First-principles data

rutile SnO2 in P42/mnm, Al on Sn's site, charge 0, spin 1/2, about C2v symmetry, nucleus: Sn with 6 O at 2.03 to 2.21 Å, 2.21 Å from the atom with the most spin, mean of 2 alike / hybrid DFT (HSE06) (remark: the isotropic part lacks core polarization) / isotropic ¹¹⁹Sn hyperfine coupling a 112 MHz / axial ¹¹⁹Sn hyperfine coupling b (A∥ = a + 2b) 6.43 MHz